tetragonal lead titanate, Zr_Pb by DD-RSH-CAM → no-phonon line energy for hole trapping by the defect in charge state +1 2.73 eV, relaxation energy for hole capture in charge state +1 1.07 eV, average phonon energy for hole capture in charge state +1 80 meV, lower limit on the Huang–Rhys factor for hole capture by a center of charge +1 13.3, classical barrier for nonradiative hole capture in charge state +1 0.65 eV, luminescence peak if a centre of charge +1 captures a hole radiatively 1.66 eV
YAG (Y3Al5O12) [Ia-3d], interstitial B by r²SCAN with HSE06 band edges (remark: a lower state may be missing) → no-phonon line energy for hole trapping by the defect in charge state +1 4.24 eV, relaxation energy for hole capture in charge state +1 2.69 eV, average phonon energy for hole capture in charge state +1 68 meV, lower limit on the Huang–Rhys factor for hole capture by a center of charge +1 39.6, classical barrier for nonradiative hole capture in charge state +1 0.23 eV, luminescence band width at 300 K for capture of a hole by the defect with charge +1 1.08 eV
2H-molybdenum ditelluride, C_i by HSE06 hybrid DFT (remark: a lower state may be missing; a charge may not be stable; this method missed its lab check on levels) → E_ZPL (electron capture, initial charge +1) 0.99 eV, Franck–Condon shift for electron capture at charge +1 0.33 eV, ⟨ħω⟩ (e⁻ capture, initial q = +1) 35 meV, HR factor S, lower limit (e⁻ capture, charge state +1) 9.3, classical energy barrier to non-radiative electron capture by the defect in charge state +1 0.33 eV, peak photon energy emitted if electron capture by the +1 charge state is radiative 0.66 eV
monoclinic Al7GaN8 [Cm], Fe_i, atomically ordered alloy by r²SCAN with HSE06 band edges (remark: a lower state may be missing) → no-phonon line energy for hole trapping by the defect in charge state 0 3.60 eV, relaxation energy for hole capture in charge state 0 1.14 eV, luminescence band width at 300 K for capture of a hole by the defect with charge 0 0.68 eV
anatase (titanium dioxide), Mn_Ti by r²SCAN with HSE06 band edges (remark: this method missed its lab check on levels) → no-phonon line energy for hole trapping by the defect in charge state -1 2.74 eV, relaxation energy for hole capture in charge state -1 0.81 eV, average phonon energy for hole capture in charge state -1 85 meV, lower limit on the Huang–Rhys factor for hole capture by a center of charge -1 9.6, classical barrier for nonradiative hole capture in charge state -1 1.14 eV, luminescence band width at 300 K for capture of a hole by the defect with charge -1 0.64 eV
rhombohedral indium gallium zinc oxide [R3m], Re_In by r²SCAN with HSE06 band edges → E_ZPL (electron capture, initial charge +2) 1.52 eV, Franck–Condon shift for electron capture at charge +2 0.77 eV, ⟨ħω⟩ (e⁻ capture, initial q = +2) 67 meV, HR factor S, lower limit (e⁻ capture, charge state +2) 11.4, classical energy barrier to non-radiative electron capture by the defect in charge state +2 0.19 eV, PL FWHM (300 K, electron capture, initial charge +2) 0.58 eV
α-silicon nitride [P31c], Pd_i by HSE06 hybrid DFT (remark: a lower state may be missing; this method missed its lab check on levels) → E_ZPL (electron capture, initial charge +1) 4.04 eV, Franck–Condon shift for electron capture at charge +1 0.85 eV, ⟨ħω⟩ (e⁻ capture, initial q = +1) 72 meV, HR factor S, lower limit (e⁻ capture, charge state +1) 11.9, classical energy barrier to non-radiative electron capture by the defect in charge state +1 2.96 eV, peak photon energy emitted if electron capture by the +1 charge state is radiative 3.18 eV
2H-molybdenum diselenide [P6_3/mmc], Zn_Mo by DD-RSH-CAM → no-phonon line energy for hole trapping by the defect in charge state -2 1.07 eV, relaxation energy for hole capture in charge state -2 0.06 eV, luminescence peak if a centre of charge -2 captures a hole radiatively 1.01 eV, luminescence band width at 300 K for capture of a hole by the defect with charge -2 0.13 eV
HfSiO4 [I41/amd], interstitial B by DD-RSH-CAM (remark: a lower state may be missing; a charge may not be stable; this method missed its lab check on levels) → no-phonon line energy for hole trapping by the defect in charge state -2 7.07 eV, relaxation energy for hole capture in charge state -2 1.67 eV, luminescence peak if a centre of charge -2 captures a hole radiatively 5.40 eV, luminescence band width at 300 K for capture of a hole by the defect with charge -2 0.86 eV
2H-tungsten disulfide [P6_3/mmc], Fe_W by r²SCAN+rVV10 with HSE06 band edges (remark: this method missed its lab check on levels) → E_ZPL (electron capture, initial charge 0) 0.88 eV, Franck–Condon shift for electron capture at charge 0 0.13 eV, ⟨ħω⟩ (e⁻ capture, initial q = 0) 25 meV, HR factor S, lower limit (e⁻ capture, charge state 0) 5.4, classical energy barrier to non-radiative electron capture by the defect in charge state 0 1.04 eV, PL FWHM (300 K, electron capture, initial charge 0) 0.20 eV
1T-hafnium disulfide [P-3m1], Ge_Hf by HSE06 hybrid DFT (remark: a charge may not be stable) → no-phonon line energy for hole trapping by the defect in charge state -1 1.20 eV, relaxation energy for hole capture in charge state -1 0.41 eV, average phonon energy for hole capture in charge state -1 35 meV, lower limit on the Huang–Rhys factor for hole capture by a center of charge -1 11.7, classical barrier for nonradiative hole capture in charge state -1 0.39 eV, luminescence peak if a centre of charge -1 captures a hole radiatively 0.79 eV
3C-silicon carbide [F-43m], Co_C by HSE06 hybrid DFT (remark: this method missed its lab check on levels) → E_ZPL (electron capture, initial charge +2) 1.48 eV, Franck–Condon shift for electron capture at charge +2 0.37 eV, ⟨ħω⟩ (e⁻ capture, initial q = +2) 75 meV, HR factor S, lower limit (e⁻ capture, charge state +2) 4.9, classical energy barrier to non-radiative electron capture by the defect in charge state +2 0.83 eV, peak photon energy emitted if electron capture by the +2 charge state is radiative 1.11 eV
orthorhombic tantalum(V) nitride, Ga_Ta, 8f Wyckoff site, 6 N neighbours, mean distance 2.09 Å by DD-RSH-CAM → E_ZPL (electron capture, initial charge +2) 1.23 eV, Franck–Condon shift for electron capture at charge +2 0.80 eV, ⟨ħω⟩ (e⁻ capture, initial q = +2) 102 meV, classical energy barrier to non-radiative electron capture by the defect in charge state +2 0.06 eV
CuAu-ordered AlAs2Ga [P-4m2], Ir_Al, atomically ordered alloy by DD-RSH-CAM (remark: a lower state may be missing) → E_ZPL (electron capture, initial charge +1) 1.35 eV, Franck–Condon shift for electron capture at charge +1 0.26 eV, ⟨ħω⟩ (e⁻ capture, initial q = +1) 21 meV, HR factor S, lower limit (e⁻ capture, charge state +1) 12.5, classical energy barrier to non-radiative electron capture by the defect in charge state +1 1.16 eV, peak photon energy emitted if electron capture by the +1 charge state is radiative 1.09 eV
monoclinic arsenic triselenide [C2/m], Ni_i by HSE06 hybrid DFT (remark: a lower state may be missing; this method missed its lab check on levels) → E_ZPL (electron capture, initial charge +2) 0.62 eV, Franck–Condon shift for electron capture at charge +2 0.38 eV
germanium, Ru_i by r²SCAN with HSE06 band edges (remark: an unsure finite-size correction; a lower state may be missing; this method missed its lab check on levels) → E_ZPL (electron capture, initial charge 0) 0.38 eV, Franck–Condon shift for electron capture at charge 0 0.20 eV, ⟨ħω⟩ (e⁻ capture, initial q = 0) 18 meV, classical energy barrier to non-radiative electron capture by the defect in charge state 0 0.04 eV
triclinic HZO [P-1], Cr_Hf, atomically ordered alloy by DD-RSH-CAM (remark: this method missed its lab check on levels) → no-phonon line energy for hole trapping by the defect in charge state -2 4.97 eV, relaxation energy for hole capture in charge state -2 2.27 eV, average phonon energy for hole capture in charge state -2 49 meV, lower limit on the Huang–Rhys factor for hole capture by a center of charge -2 46.1, classical barrier for nonradiative hole capture in charge state -2 0.80 eV, luminescence peak if a centre of charge -2 captures a hole radiatively 2.69 eV
2H-tungsten diselenide, Ge_W by r²SCAN+rVV10 with HSE06 band edges → no-phonon line energy for hole trapping by the defect in charge state -2 0.92 eV, relaxation energy for hole capture in charge state -2 0.11 eV, average phonon energy for hole capture in charge state -2 11 meV, lower limit on the Huang–Rhys factor for hole capture by a center of charge -2 9.7, classical barrier for nonradiative hole capture in charge state -2 1.54 eV, luminescence band width at 300 K for capture of a hole by the defect with charge -2 0.18 eV
trigonal yttrium oxyfluoride, Mo_Y by DD-RSH-CAM → E_ZPL (electron capture, initial charge +2) 4.90 eV, Franck–Condon shift for electron capture at charge +2 1.43 eV, ⟨ħω⟩ (e⁻ capture, initial q = +2) 82 meV, HR factor S, lower limit (e⁻ capture, charge state +2) 17.4, classical energy barrier to non-radiative electron capture by the defect in charge state +2 2.10 eV, peak photon energy emitted if electron capture by the +2 charge state is radiative 3.47 eV
rhombohedral PZT 50/50 [R3m], Cr_Zr by HSE06 hybrid DFT (remark: a charge may not be stable; this method missed its lab check on levels) → E_ZPL (electron capture, initial charge 0) 2.97 eV, Franck–Condon shift for electron capture at charge 0 1.29 eV, ⟨ħω⟩ (e⁻ capture, initial q = 0) 74 meV, classical energy barrier to non-radiative electron capture by the defect in charge state 0 0.55 eV, peak photon energy emitted if electron capture by the 0 charge state is radiative 1.68 eV, PL FWHM (300 K, electron capture, initial charge 0) 0.77 eV
HfO2 [Pca21], K on Hf's site by r²SCAN with HSE06 band edges + a polaron self-interaction correction (remark: a charge may not be stable) → E_ZPL (electron capture, initial charge -2) 4.30 eV, Franck–Condon shift for electron capture at charge -2 1.44 eV, ⟨ħω⟩ (e⁻ capture, initial q = -2) 62 meV, HR factor S, lower limit (e⁻ capture, charge state -2) 23.4, classical energy barrier to non-radiative electron capture by the defect in charge state -2 1.41 eV, PL FWHM (300 K, electron capture, initial charge -2) 0.77 eV
tetragonal GeSi3 [P-4m2], I_Ge, atomically ordered alloy by HSE06 hybrid DFT (remark: a charge may not be stable; this method missed its lab check on levels) → E_ZPL (electron capture, initial charge +2) 0.64 eV, Franck–Condon shift for electron capture at charge +2 0.04 eV, peak photon energy emitted if electron capture by the +2 charge state is radiative 0.60 eV, PL FWHM (300 K, electron capture, initial charge +2) 0.11 eV
monoclinic zirconia, Ag_i by r²SCAN with HSE06 band edges (remark: a lower state may be missing) → E_ZPL (electron capture, initial charge +2) 3.53 eV, Franck–Condon shift for electron capture at charge +2 1.31 eV, ⟨ħω⟩ (e⁻ capture, initial q = +2) 56 meV, classical energy barrier to non-radiative electron capture by the defect in charge state +2 0.94 eV, PL FWHM (300 K, electron capture, initial charge +2) 0.71 eV
β-gallium oxide, Zn_Ga, at the 4i position with 4 O nearest neighbours at 1.85 Å on average by r²SCAN with HSE06 band edges + a polaron self-interaction correction (remark: this method missed its lab check on levels) → E_ZPL (electron capture, initial charge 0) 2.72 eV, Franck–Condon shift for electron capture at charge 0 1.08 eV, ⟨ħω⟩ (e⁻ capture, initial q = 0) 54 meV, HR factor S, lower limit (e⁻ capture, charge state 0) 20.0, classical energy barrier to non-radiative electron capture by the defect in charge state 0 0.63 eV, PL FWHM (300 K, electron capture, initial charge 0) 0.64 eV
wurtzite CdS [P63mc], Sn on Cd's site by HSE06 hybrid DFT (remark: a charge may not be stable) → no-phonon line energy for hole trapping by the defect in charge state +1 1.46 eV, relaxation energy for hole capture in charge state +1 0.69 eV, average phonon energy for hole capture in charge state +1 33 meV, lower limit on the Huang–Rhys factor for hole capture by a center of charge +1 20.8, classical barrier for nonradiative hole capture in charge state +1 0.21 eV, luminescence peak if a centre of charge +1 captures a hole radiatively 0.76 eV
monoclinic Al7BN8 [Cm], Mg_B, atomically ordered alloy by HSE06 hybrid DFT (remark: not checked against measurements) → E_ZPL (electron capture, initial charge 0) 4.68 eV, Franck–Condon shift for electron capture at charge 0 0.70 eV, ⟨ħω⟩ (e⁻ capture, initial q = 0) 78 meV, HR factor S, lower limit (e⁻ capture, charge state 0) 8.9, classical energy barrier to non-radiative electron capture by the defect in charge state 0 5.69 eV, peak photon energy emitted if electron capture by the 0 charge state is radiative 3.99 eV
zinc-blende boron phosphide, Co_B by HSE06 hybrid DFT (remark: this method missed its lab check on levels) → no-phonon line energy for hole trapping by the defect in charge state -1 1.06 eV, relaxation energy for hole capture in charge state -1 0.12 eV, average phonon energy for hole capture in charge state -1 78 meV, lower limit on the Huang–Rhys factor for hole capture by a center of charge -1 1.6, classical barrier for nonradiative hole capture in charge state -1 1.79 eV, luminescence peak if a centre of charge -1 captures a hole radiatively 0.93 eV
wurtzite beryllium oxide [P6_3mc], P_O by HSE06 hybrid DFT (remark: not checked against measurements) → E_ZPL (electron capture, initial charge 0) 5.23 eV, Franck–Condon shift for electron capture at charge 0 1.16 eV, ⟨ħω⟩ (e⁻ capture, initial q = 0) 111 meV, HR factor S, lower limit (e⁻ capture, charge state 0) 10.5, classical energy barrier to non-radiative electron capture by the defect in charge state 0 3.57 eV, peak photon energy emitted if electron capture by the 0 charge state is radiative 4.07 eV
aluminum nitride, Au_Al by r²SCAN with HSE06 band edges → no-phonon line energy for hole trapping by the defect in charge state -2 2.97 eV, relaxation energy for hole capture in charge state -2 0.55 eV, average phonon energy for hole capture in charge state -2 70 meV, classical barrier for nonradiative hole capture in charge state -2 2.66 eV, luminescence band width at 300 K for capture of a hole by the defect with charge -2 0.49 eV
zinc-blende aluminum phosphide, Ta_Al by r²SCAN with HSE06 band edges → no-phonon line energy for hole trapping by the defect in charge state 0 1.38 eV, relaxation energy for hole capture in charge state 0 0.17 eV, average phonon energy for hole capture in charge state 0 46 meV, lower limit on the Huang–Rhys factor for hole capture by a center of charge 0 3.7, classical barrier for nonradiative hole capture in charge state 0 2.14 eV, luminescence band width at 300 K for capture of a hole by the defect with charge 0 0.25 eV
cubic dysprosium oxide, Li_i by DD-RSH-CAM (remark: a lower state may be missing; the carriers may be the host's own; this method missed its lab check on levels) → no-phonon line energy for hole trapping by the defect in charge state 0 5.92 eV, relaxation energy for hole capture in charge state 0 1.21 eV, average phonon energy for hole capture in charge state 0 49 meV, lower limit on the Huang–Rhys factor for hole capture by a center of charge 0 24.7, classical barrier for nonradiative hole capture in charge state 0 4.58 eV, luminescence peak if a centre of charge 0 captures a hole radiatively 4.71 eV
cubic diamond (carbon), La_C by DD-RSH-CAM (remark: not converged with the cell's size; this method missed its lab check on levels) → no-phonon line energy for hole trapping by the defect in charge state -1 2.91 eV, relaxation energy for hole capture in charge state -1 0.35 eV, average phonon energy for hole capture in charge state -1 66 meV, lower limit on the Huang–Rhys factor for hole capture by a center of charge -1 5.4, classical barrier for nonradiative hole capture in charge state -1 4.65 eV, luminescence peak if a centre of charge -1 captures a hole radiatively 2.56 eV